UKGeO5 (C2/c, No. 15) was studied in HSE06, where its calculated energy gap equals 3.88 eV.
Mg6CuCaO8 (P4/mmm, No. 123) was studied in r2SCAN, where its minimum Mg–O interatomic distance equals 2.00 angstrom, its minimum Cu–O interatomic distance equals 2.12 angstrom and its minimum Ca–O interatomic distance equals 2.16 angstrom.
Within r²SCAN+rVV10, KPmTe4 (P4/nbm) is found to have a Te–Te nearest-neighbor distance of 2.80 angstrom, a minimum Pm–Te interatomic distance of 3.26 angstrom and a minimum K–Te interatomic distance of 3.61 angstrom.
Within r2SCAN, Rh2MgSr3O9 (P-3m1, No. 164) is found to have a Bader volume averaged over Sr sites of 15.8 Å³, a Bader volume averaged over Mg sites of 4.3 Å³, a Bader volume averaged over Rh sites of 9.7 Å³ and a Bader volume averaged over O sites of 12.3 Å³.
SnIn3Au2 (R3m, No. 160) was studied in r2SCAN, where its Drude plasma energy ħΩ_p equals 6.48 eV, its √⟨v_F²⟩ equals 10.7 ×10⁵ m/s, its bulk resistivity × electron mean free path equals 13.1 ×10⁻¹⁶ Ω m², its min. plasma freq. equals 6.43 eV, its largest intraband plasma frequency equals 6.58 eV and its ρλ along the most favorable axis equals 12.8 ×10⁻¹⁶ Ω m².
Within r2SCAN, GaCuMgY (F-43m, No. 216) is found to have a mean atomic volume of 19.0 Å^3/atom.
In2KCs3Br6 (C2/m, No. 12) was studied in r²SCAN+rVV10, where its E_hull equals 56 meV per atom, its cohesion energy equals 3.02 eV/atom and its D_calc equals 4.03 g/cm^3.
Within r²SCAN shifted to the HSE06 gap, ZnCs2SiO4 (Cmc21, No. 36) is found to have a threshold energy for direct absorption of 1 per micrometer of 5.77 eV, a calculated E_onset − E_g of 0.59 eV, a threshold energy for direct absorption of 10 per micrometer of 6.64 eV, a direct contribution to the absorption coefficient at 589 nm of 0.00 per μm and an ideal solar cell efficiency for a 0.5 μm thick absorber with direct absorption only of 0.0 %.
Within r2SCAN, Mn2TaTi (Fm-3m, No. 225) is found to have a normalized volume derivative of the magnetic moment, (V/M)(dM/dV) of 5.82 and a bulk modulus of 204 GPa.
RbLiTeI6 (P312) was studied in r²SCAN+rVV10, where its avg. Bader charge (Rb) equals 0.83 e, its avg. Bader charge (Li) equals 0.90 e, its avg. Bader charge (Te) equals 0.95 e and its avg. Bader charge (I) equals -0.45 e.
Lu(NH3)Br3 (P-1) was studied in r²SCAN+rVV10, where its mean atomic volume equals 20.1 Å^3/atom.
Within r²SCAN+rVV10, Y2NBr3 (C2/m) is found to have a valence-band density-of-states effective mass of 8.0 m_0, an effective density of states at the valence band edge at room temperature of 5.7e+20 per cm³ and an energy separation between the two highest valence bands of 0.29 eV.
Rb2Hg2SnI4 (I4/mmm) was studied in r²SCAN+rVV10, where its avg. Bader charge (Rb) equals 0.84 e, its avg. Bader charge (Hg) equals 0.00 e, its avg. Bader charge (Sn) equals 0.87 e and its avg. Bader charge (I) equals -0.64 e.
Within HSE06, ZnSO4 (Cmcm) is found to have a calculated energy gap of 5.89 eV.
Within r2SCAN, AlZn3Ca2Ge4 (P-4m2, No. 115) is found to have a Drude plasma energy ħΩ_p of 4.97 eV, a √⟨v_F²⟩ of 10.6 ×10⁵ m/s, a bulk resistivity × electron mean free path of 24.3 ×10⁻¹⁶ Ω m², a min. plasma freq. of 0.94 eV, a largest intraband plasma frequency of 6.05 eV and a ρλ along the most favorable axis of 16.7 ×10⁻¹⁶ Ω m².
Within r²SCAN+rVV10, Yb2Cu3Te4O12Cl4 (P-1, No. 2) is found to have a mean atomic volume of 15.5 Å^3/atom.
Within r²SCAN+SOC, Ga7Fe5La (Imm2, No. 44) is found to have a spin magnetization μ₀M of 0.71 T.
Within r2SCAN, CsTl2NbF8 (P2/m) is found to have an electron DOS effective mass of 12 m_0, a conduction band effective density of states N_c at room temperature of 1e+21 per cm³, an energy distance from the lowest conduction band to the next of 0.01 eV, an effective mass of holes of 3.0 m_0, a valence-band density-of-states effective mass of 4.0 m_0 and an effective density of states at the valence band edge at room temperature of 2e+20 per cm³.
MgBr2·H2O (Pnma, No. 62) was studied in r2SCAN, where its r2SCAN band gap without spin-orbit coupling equals 5.27 eV.
C8H9BO5 (P-1, No. 2) was studied in r²SCAN+rVV10, where its O 2p electron count per atom (filled states) equals 4.7 and its occupied O 2p band center relative to the valence band maximum equals -3.96 eV.
Ba2AgBiO6 (C2/m) was studied in r2SCAN, where its electron DOS effective mass equals 2.5 m_0, its conduction band effective density of states N_c at room temperature equals 9.9e+19 per cm³, its energy distance from the lowest conduction band to the next equals 2.61 eV, its effective mass of holes equals 1.8 m_0, its valence-band density-of-states effective mass equals 2.5 m_0 and its effective density of states at the valence band edge at room temperature equals 9.9e+19 per cm³.
Within r²SCAN+rVV10, C4H3CuI2N2 (P21/c, No. 14) is found to have a bulk modulus divided by modulus of rigidity of 2.96, a longitudinal acoustic velocity of 2.95 km s⁻¹, a shear-wave speed c_s of 1.42 km s⁻¹, a mean sound speed of 1.60 km s⁻¹, a T_Debye of 191 K and an amorphous limit of the lattice thermal conductivity of 0.52 W/m-K.
Within r2SCAN, CuRh2Mg4 (R-3m, No. 166) is found to have a mean atomic volume of 16.6 Å^3/atom.
C10H8AgN3O2 (P2/c, No. 13) was studied in r²SCAN+rVV10 shifted to the HSE06 gap, where its n (λ = 589 nm, E at 23° to a) equals 1.75, its refractive index for 589 nm light polarised parallel to the b-axis equals 1.90 and its n (λ = 589 nm, E at 42° to c) equals 2.07.